Calculated properties

Task: estimate the r2SCAN+rVV10 with HSE06 band edges result for MoS2(0001) [R3m] on a CuAlO2(11-20) [R-3m] substrate.
Answer: valence offset (film less substrate) 0.165 eV and conduction offset (film less substrate) -1.92 eV

Q: What does r2SCAN+rVV10 with HSE06 band edges give for Bi2TeO5(100) [Aem2] on a Si(100) [Fd-3m] substrate?
A: The valence offset (film less substrate) is -1.17 eV and the conduction offset (film less substrate) is 0.801 eV.